First-principles data

At the HSE06 on r²SCAN geometries level, a Ga atom (neighbours O at 1.86, 1.90, 1.95 and 1.99 Å; H at 1.72 Å; nearest metal Ga at 3.00 Å; 1.72 Å from the defect) at an O vacancy holding two H (charge +2; as one H on metal and a hydroxyl; the missing O was bonded to 2 In and 2 Ga; nearest metals Ga at 1.8 Å, In at 2.0 Å, Ga at 2.4 Å, In at 2.6 Å and In at 3.7 Å) in amorphous InGaZnO4 (cooled at 270 K/ps) (remark: such values missed their lab check; a learned potential made the glass) shows a gallium-71 quadrupolar coupling C_Q of 16.1 MHz and an electric-field-gradient (EFG) asymmetry η of 0.55.
At the HSE06 on r²SCAN geometries level, a Ga atom (bonded to 5 O; 3.32 Å from the defect) at interstitial H (charge -1; as a hydroxyl; nearest metals Ga at 2.4 Å, Ga at 2.4 Å, Ga at 2.4 Å, Ga at 2.5 Å and Ga at 2.8 Å) in amorphous In-Ga-Zn oxide (In:Ga:Zn = 1:4:1) (remark: such values missed their lab check; a learned potential made the glass; it may ionize in a larger cell; metals trap two of the electrons, and in HSE06 such forms are almost never as stable as charge +1) shows a gallium-71 quadrupolar coupling C_Q of 16.6 MHz.
According to r²SCAN, a Ga atom (neighbours O at 1.81, 1.83 and 1.88 Å; H at 1.56 Å; nearest metal Ga at 3.02 Å; 1.56 Å from the defect) at an O vacancy holding one H (charge +1; as H on metal; the missing O was bonded to 2 Ga and 1 Zn; nearest metals Ga at 1.7 Å, Zn at 1.9 Å, Ga at 2.1 Å, Ga at 2.9 Å and In at 3.5 Å) in amorphous mixed oxide of indium, gallium and zinc in the atomic proportions 1:3:2 (remark: such values missed their lab check; a learned potential made the glass) has a gallium-71 quadrupolar coupling C_Q of -15.2 MHz and an electric-field-gradient (EFG) asymmetry η of 0.69.
At the r²SCAN level, a Ga atom (bonded to 4 O; 2.34 Å from the defect) at interstitial H (charge -1; as a hydroxyl; nearest metals Ga at 2.3 Å, Zn at 2.3 Å, In at 2.6 Å, Ga at 2.8 Å and Ga at 3.0 Å) in amorphous mixed oxide of indium, gallium and zinc in the atomic proportions 1:2:1 (remark: such values missed their lab check; a learned potential made the glass; it may ionize in a larger cell; metals trap two of the electrons, and in HSE06 such forms are almost never as stable as charge +1) shows a gallium-71 quadrupolar coupling C_Q of -16.2 MHz and an electric-field-gradient (EFG) asymmetry η of 0.35.
At the LAK on r²SCAN geometries level, a Ga atom (bonded to 4 O; 3.96 Å from the defect) at an O vacancy holding one H (charge +1; as H on metal; the missing O was bonded to 1 In, 2 Ga and 1 Zn; nearest metals Ga at 2.0 Å, Ga at 2.2 Å, Zn at 2.2 Å, In at 2.6 Å and Ga at 2.9 Å) in amorphous mixed oxide of indium, gallium and zinc in the atomic proportions 2:3:1 (remark: such values missed their lab check; a learned potential made the glass; includes a lasting rearrangement of the glass) shows a gallium-71 quadrupolar coupling C_Q of 16.6 MHz.
At the r²SCAN level, a Ga atom (bonded to 5 O; to 4 O without the defect; 3.51 Å from the defect) at an O vacancy holding one H (charge +1; as H on metal; the missing O was bonded to 1 Ga and 2 Zn; nearest metals Ga at 1.9 Å, Zn at 2.0 Å, Zn at 2.8 Å, Zn at 3.0 Å and Zn at 3.3 Å) in amorphous In-Ga-Zn oxide (In:Ga:Zn = 2:1:1) (remark: such values missed their lab check; a learned potential made the glass; the sign means little, as η is near 1) shows a gallium-71 quadrupolar coupling C_Q of 12.8 MHz and an electric-field-gradient (EFG) asymmetry η of 0.99.
At the r²SCAN level, a Ga atom (with a share of the trapped electrons; neighbours O at 1.83, 1.87 and 1.96 Å; nearest metal Ga at 2.48 Å; 2.41 Å from the defect) at an O vacancy holding one H (charge -1; as H on metal; the missing O was bonded to 2 Ga and 1 Zn; nearest metals Ga at 1.9 Å, Zn at 1.9 Å, Ga at 2.4 Å, Zn at 3.2 Å and Ga at 3.3 Å) in amorphous Ga-Zn-O with Ga:Zn = 1:1 (remark: such values missed their lab check; a learned potential made the glass; metals trap two of the electrons, and in HSE06 such forms are almost never as stable as charge +1) shows a gallium-71 quadrupolar coupling C_Q of -21.8 MHz and an electric-field-gradient (EFG) asymmetry η of 0.60.
According to LAK on r²SCAN geometries, a Ga atom (bonded to 5 O; 3.99 Å from the defect) at an O vacancy holding one H (charge -1; as H on metal; the missing O was bonded to 3 In and 1 Zn; nearest metals In at 1.7 Å, In at 2.0 Å, In at 2.3 Å, In at 3.5 Å and In at 3.9 Å) in amorphous mixed oxide of indium, gallium and zinc in the atomic proportions 10:1:1 (remark: such values missed their lab check; a learned potential made the glass; it may ionize in a larger cell; metals trap two of the electrons, and in HSE06 such forms are almost never as stable as charge +1) has a gallium-71 quadrupolar coupling C_Q of 16.5 MHz.
According to HSE06 on r²SCAN geometries, a Ga atom (with a share of the trapped electrons; neighbours O at 1.81, 1.93 and 1.99 Å; nearest metal Ga at 2.59 Å; 1.4 Å from the defect) at an O vacancy (charge 0; the missing O was bonded to 2 Ga and 2 Zn; nearest metals Ga at 1.4 Å, Ga at 1.6 Å, Zn at 2.1 Å, Zn at 2.6 Å and Ga at 3.4 Å) in amorphous Ga-Zn oxide (Ga:Zn = 2:1) (remark: such values missed their lab check; a learned potential made the glass) has a gallium-71 quadrupolar coupling C_Q of -25.1 MHz and an electric-field-gradient (EFG) asymmetry η of 0.56.
According to LAK on r²SCAN geometries, a Ga atom (bonded to 4 O at 1.82 to 1.97 Å) in amorphous mixed oxide of indium, gallium and zinc in the atomic proportions 2:2:1 (undefected host, quenched structure no. 4) (remark: such values missed their lab check; a learned potential made the glass) has a gallium-71 quadrupolar coupling C_Q of 31.2 MHz.
According to HSE06 on r²SCAN geometries, a Ga atom (bonded to 4 O; 3.88 Å from the defect) at interstitial H (charge -1; as a hydroxyl; nearest metals Zn at 2.3 Å, Zn at 2.4 Å, Ga at 2.4 Å, Zn at 2.7 Å and Zn at 2.9 Å) in amorphous mixed oxide of indium, gallium and zinc in the atomic proportions 1:3:6 (remark: such values missed their lab check; a learned potential made the glass; metals trap two of the electrons, and in HSE06 such forms are almost never as stable as charge +1) has a gallium-71 quadrupolar coupling C_Q of -12.4 MHz.
According to r²SCAN, a Ga atom (bonded to 4 O; 3.56 Å from the defect) at an O vacancy (charge 0; the missing O was bonded to 3 Ga; nearest metals Ga at 1.5 Å, Ga at 1.9 Å, Ga at 2.5 Å, Ga at 3.1 Å and Ga at 3.5 Å) in amorphous Ga-Zn-O with Ga:Zn = 5:1 (remark: such values missed their lab check; a learned potential made the glass) has a gallium-71 quadrupolar coupling C_Q of -16.8 MHz and an electric-field-gradient (EFG) asymmetry η of 0.52.
According to r²SCAN with semicore states, a Ga atom (bonded to 4 O at 1.83 to 1.89 Å) (the higher in coupling of 2 such) in amorphous Ga-Zn-O with Ga:Zn = 1:5 (undefected host, quenched structure no. 2) (remark: such values missed their lab check; a learned potential made the glass) has a gallium-71 quadrupolar coupling C_Q of 23.4 MHz.
According to HSE06 on r²SCAN geometries, a Ga atom (bonded to 4 O; 2.84 Å from the defect) at interstitial H (charge -1; as H on metal; nearest metals Ga at 1.6 Å, Ga at 2.1 Å, Ga at 2.8 Å, Ga at 2.8 Å and Ga at 3.5 Å) in a-Ga₂O₃ (remark: such values missed their lab check; a learned potential made the glass; usually not the lowest form at this charge) has a gallium-71 quadrupolar coupling C_Q of 18.8 MHz.
According to LAK on r²SCAN geometries, a Ga atom (bonded to 5 O; 3.60 Å from the defect) at interstitial H (charge -1; as H on metal; nearest metals In at 1.8 Å, In at 2.1 Å, Zn at 2.2 Å, Zn at 2.8 Å and Ga at 3.0 Å) in amorphous mixed oxide of indium, gallium and zinc in the atomic proportions 4:1:1 (remark: such values missed their lab check; a learned potential made the glass; the structure isn't a minimum in HSE06; usually not the lowest form at this charge) has a gallium-71 quadrupolar coupling C_Q of -11.4 MHz.
At the LAK on r²SCAN geometries level, a Ga atom (bonded to 4 O at 1.82 to 1.87 Å) (the 3rd highest in coupling of 3 such) in amorphous In-Ga-O with In:Ga = 1:1 (undefected host, quenched structure no. 4) (remark: such values missed their lab check; a learned potential made the glass) shows a gallium-71 quadrupolar coupling C_Q of 14.7 MHz.
According to HSE06 on r²SCAN geometries, a Ga atom (bonded to 6 O; to 5 O without the defect; 2.59 Å from the defect) at an O vacancy holding two H (charge +2; as one H on metal and a hydroxyl; the missing O was bonded to 3 In; nearest metals In at 1.8 Å, In at 2.2 Å, In at 2.3 Å, In at 3.7 Å and In at 3.7 Å) in amorphous In-Ga-O with In:Ga = 3:1 (remark: such values missed their lab check; a learned potential made the glass) has a gallium-71 quadrupolar coupling C_Q of 17.7 MHz.